The reaction [C6H14Si]H* + RuO4 → [C6H14Si]ORuO2(OH)* at a full inhibitor layer of butyl(dimethylamino)dimethylsilane (bound by SiMe2(nBu)(NMe2) + H* → SiC6H15* + C2H7N; 0.7 per nm²) on methylated amorphous SiO2 (a model of SiOCH), with 2.8 Si-CH3 and 1.4 OH per nm² (1.45 nm² cell, gas at 10 Pa) was studied in transition-state theory on HSE06-D3(BJ)//r²SCAN+rVV10 (remark: not checked against measurements; its electronic state is in doubt; one patch of a glass that a learned potential made; the slab may have a lower form; with estimated vibrations), where its Arrhenius parameter Ea for the rate constant from the adsorbed state at 250 °C equals 0.90 eV, its log10 of the rate constant from the adsorbed state in s⁻¹ at 250 °C equals 4.0, its log10 of the rate constant of the reverse reaction in s⁻¹ at 250 °C equals -9.0 and its log10 of the reactive sticking probability at 250 °C equals -7.6.